copper iridium oxide (Cu3IrO5) (P2/m) | r2SCAN | density ρ 7.76 g/cc | decomposition energy (negative if stable) 93 meV atom⁻¹ | cohesive energy of the solid 4.40 eV per atom | density of states at the Fermi energy 0.21 per eV per atom
V-Cr-Co-Ni compound V8Cr4CoNi3 (Cmmm) | r2SCAN | shear modulus μ 111 GPa | elastic modulus (E) 278 GPa
titanium manganese hydride (Ti3Mn2H2) (I4/mmm), u: 7.1, j: 1.0, double counting: fixed, bands: r2scan, kelvin: 600 | r2SCAN+DMFT at 600 K with U = 7.1 eV, J = 1 eV and a fixed double counting, paramagnetic | paramagnetic DMFT band gap 0.0 eV | largest dynamically screened local magnetic moment along a single axis in the paramagnetic phase (DMFT) 1.17 Bohr magnetons | largest equal-time local moment ⟨m_z²⟩^(1/2) from dynamical mean-field theory (DMFT) 2.43 Bohr magnetons
Ba2Ru3O9 (I23), (110) surface | r2SCAN | surface energy 0.93 J/m^2
MoO (I41/amd) | r2SCAN | density ρ 7.65 g/cc | decomposition energy (negative if stable) 96 meV atom⁻¹ | cohesive energy of the solid 5.72 eV per atom | density of states at the Fermi energy 0.25 per eV per atom
Y-Fe-Pd compound Y2Fe2Pd (I4/mmm) | r2SCAN | maximum local moment m_max 2.68 Bohr magnetons | J_s 0.54 T | magnitude of the spin polarization at the Fermi level 34 % | FM stabilisation energy against the most favourable competing order 19 meV per magnetic atom
MoSn3As6 (P21), no spin | r2SCAN+rVV10 | E_f -0.08 eV per atom
aluminum hafnium sulfide (Al2HfS5) (Cmc2_1) | r2SCAN+rVV10 | V/N 22.0 Å³/atom
Cr2Te3 (P-31c) | r2SCAN with spin-orbit coupling in second variation | r2SCAN m_orb at the site with the largest local moment -0.004 Bohr magnetons
AsInTe3Zn3 (Pmm2) | HSE06 | computed energy gap 1.68 eV
C2Mn2SiTa (P6_3/mmc) | r2SCAN | shear modulus μ 127 GPa | elastic modulus (E) 304 GPa
MoCrSi (Pnma) | r2SCAN | net magnetization 0.00 Bohr magnetons per atom
WC-type osmium monoboride | r2SCAN | net magnetization 0.00 Bohr magnetons per atom
yttrium cobalt titanium nitride (Y2CoTi2N5) (P-1) | r2SCAN | net magnetization 0.00 Bohr magnetons per atom
scandium vanadate (P2/c) | r2SCAN | E_f -3.08 eV per atom
Mn-Ir-Al compound MnIrAl2 (P4/mmm), (103)-oriented surface | r2SCAN | electron work function 4.25 eV
Rb13Fe17O32 (P1) | r2SCAN+U | density ρ 4.01 g/cc | decomposition energy (negative if stable) 48 meV atom⁻¹
barium tin ruthenium oxide (BaSnRuO5) (Pbam) | r2SCAN | maximum local moment m_max 1.09 Bohr magnetons | J_s 0.00 T | FM stabilisation energy against the most favourable competing order -73 meV per magnetic atom
Ag12Au3BrSTe6 (R3) | r2SCAN+rVV10 | V/N 23.3 Å³/atom
thallium indium tantalum sulfide (Tl2InTaS5) (C2/m) | r2SCAN | net magnetization 0.00 Bohr magnetons per atom
YNiRuIrPdZn (Cm) | r2SCAN (remark: the magnetic order is undecided) | net magnetization 0.01 Bohr magnetons per atom
palladium hydride (Pd4H3) (Pm-3m) | LDA | V/N 9.1 Å³/atom
calcium gallium tin nitride (Ca2GaSnN3) (P-1) | r2SCAN | density ρ 4.96 g/cc | cohesive energy of the solid 4.21 eV per atom
GeN4Zr2 (Cmce) | r2SCAN | density ρ 5.75 g/cc | cohesive energy of the solid 6.15 eV per atom